DFT results

Task: estimate the PBEsol result for rhombohedral yttrium nickel zinc nitride Y$_3$Ni$_3$Zn$_2$N$_2$ (R$\bar{3}$m, rhombohedral).
Answer: ΔH$_f$ -0.44 eV atom⁻¹

Q: What does PBEsol give for tetragonal strontium zirconium titanium oxide Sr$_2$ZrTiO$_6$ (P4mm, tetragonal)?
A: The ΔH$_f$ is -3.30 eV atom⁻¹.

Task: estimate the PBEsol result for CrB-type YGe (Cmcm).
Answer: ΔH$_f$ -0.98 eV atom⁻¹

In the lab, SnO2 (rutile, P42/mnm) shows a formation enthalpy of -2.006 eV/atom.
Q: What does r2SCAN+D3(BJ) give for trigonal SnO$_2$ (stannic oxide) (P$\bar{3}$m1, trigonal)?
A: The ΔH$_f$ is -1.71 eV atom⁻¹.